Calculated properties

ordered PdSe1.5S0.5 [P2_1]
functional: optB88-vdW
computed E_g: 0.00 eV

Co2CrVO8 [Cm]
functional: r2SCAN+U
computed E_g: 1.29 eV

Na2Tl2SI2 [I4/mmm]
functional: r2SCAN+rVV10
computed E_g: 2.18 eV

K2GeBr6 [Fm-3m]
functional: HSEsol
computed E_g: 1.65 eV

Rb2CrCl4 [I4/mmm]
functional: r2SCAN+U+rVV10
computed E_g: 0.00 eV

Cs2TiO3 [Cmcm]
functional: r2SCANh
computed E_g: 4.90 eV

Ba3Se2Cl2 [R-3m]
functional: hybrid DFT (HSE06)
computed E_g: 3.63 eV

TlAg3Te2 [Pmmn]
functional: DFT-PBE
computed E_g: 0.14 eV